CdHg3ZnSe5 (space group Imm2), neutral Zn-on-Hg antisite (site 1 of 3), 30-atom cell, from the pure elements by hybrid DFT (HSE06) (remark: doubtful: it includes the strain energy of another functional's geometry) → defect formation energy -1.1 eV
Ir₅Ge₇ (space group I4mm), Ir_Ge[0] defect (5-fold site), 36-site supercell, μ_Ge at the Ge-rich limit by MACE-MPA-0 (machine-learned potential) → defect formation energy 3.3 eV
Ta₆RhPt₅ (space group Immm), Rh_Ta[0] defect (next to 6 Pt, 2 Rh and 4 Ta), 36-atom supercell, referenced to the pure elements by DFT (PBEsol) → defect formation energy 0.2 eV
Co₇Ge (space group Pmm2), Va_Ge[0] defect, 32-site supercell, μ_Ge at the Ge-rich limit by r²SCAN+rVV10 (remark: doubtful: it includes the strain energy of another functional's geometry) → defect formation energy 2.1 eV
SrZnBiSb (space group C2/m), Sb_Bi[0] defect, 32-atom supercell, referenced to the pure elements by DFT (PBEsol) → defect formation energy -0.1 eV
PtBi2Se (space group R-3m), neutral Se vacancy, 28-atom cell, from the pure elements by DFT (r2SCAN) → defect formation energy 0.8 eV
Pd₃Bi (space group Pmma), Va_Pd[0] defect (site 3 of 4), 32-site supercell, μ_Bi at the Bi-rich limit by r²SCAN+SOC (remark: doubtful: it includes the strain energy of another functional's geometry) → defect formation energy 0.3 eV
TaSn₂Pt₂Se₁₀ (space group P3̄m1), Sn_Pt[0] defect, 45-atom supercell, referenced to the pure elements by optB88-vdW (remark: doubtful: it includes the strain energy of another functional's geometry) → defect formation energy 0.2 eV
Zn₈SSe₇ (space group P1), Va_Zn[0] defect (site 4 of 6), 32-atom supercell, referenced to the pure elements by MACE-MPA-0 (machine-learned potential) → defect formation energy 2.7 eV
MnPd₆Bi (space group P4/mmm), Va_Pd[0] defect (next to 4 Bi and 8 Pd), 32-atom supercell, referenced to the pure elements by DFT (PBEsol) → defect formation energy 0.7 eV
Ca3YHf2As6 (space group C2/m), neutral Hf vacancy, 36-atom cell, from the pure elements by PET-MAD-S 1.6 (machine-learned potential) → defect formation energy 7.0 eV
BaSrFe₂O₆ (space group P4/mmm), Va_Ba[0] defect, 40-atom supercell, referenced to the pure elements by DFT (r2SCAN) (remark: doubtful: two programs disagree under PBEsol) → defect formation energy 9.0 eV
RbAsO2 (space group Pbcm), neutral Li interstitial, 32-atom cell, from the pure elements by DFT (r2SCAN) → defect formation energy 1.1 eV
LaIrCu (space group C2/m), Hᵢ[0] defect, 36-atom supercell, referenced to the pure elements by DFT (PBEsol) → defect formation energy 0.1 eV
MgAg₁₂Sn₃ (space group P4/mmm), Va_Ag[0] defect (site 4 of 5), 32-atom supercell, referenced to the pure elements by DFT (PBEsol) → defect formation energy 0.8 eV
Ga₅Al₃Sb₈ (space group Amm2), Va_Ga[0] defect (site 2 of 3), 32-atom supercell, referenced to the pure elements by DFT (PBEsol) (remark: doubtful) → defect formation energy 2.1 eV